Computed values

LDA predicts that the (11-20) surface of Mg<sub>3</sub>Pd [P6<sub>3</sub>/mmc] (11.5 Å thin film) (remark: doubtful: it includes the strain energy of another functional's geometry) has an E<sub>surf</sub> of 1.0 J/m2.